First-principles data

Q: What does DFT-r2SCAN give for Ta2WMo6 (C2/m) (+1% [001] uniaxial strain)?
A: The lattice parameter a is 13.11 Å, the unit-cell edge length b is 4.478 Å, the unit-cell edge length c is 5.333 Å, the mass per unit volume is 12.79 g/cc, the mean nearest-neighbor separation is 2.733 Å and the shortest Mo nearest-neighbour distance is 2.731 Å.

Task: estimate the rVV10 result for C14H24N2NiO15P4 (C2/c) (P = 4 GPa).
Answer: lattice parameter a 18.51 Å, unit-cell edge length b 17.23 Å, unit-cell edge length c 6.795 Å, mass per unit volume 2.136 g/cc, mean nearest-neighbor separation 1.179 Å and shortest O nearest-neighbour distance 0.995 Å

Task: estimate the DFT-PBEsol result for Nd2AlNO3 (I4mm).
Answer: lattice parameter a 3.676 Å, unit-cell edge length c 12.30 Å, mass per unit volume 7.544 g/cc and mean nearest-neighbor separation 2.036 Å
Measurements on it find a = 3.72 Å (tetragonal) and a density of 7.23 g/cm³ (tetragonal, X-ray density from lattice parameters).

Task: estimate the DFT-r2SCAN result for K4CuAgSbBi (Cm) (+1% uniaxial strain along [001]).
Answer: lattice parameter a 8.140 Å, unit-cell edge length b 10.60 Å, unit-cell edge length c 6.360 Å, mass per unit volume 3.989 g/cc, mean nearest-neighbor separation 3.072 Å and shortest Ag nearest-neighbour distance 2.690 Å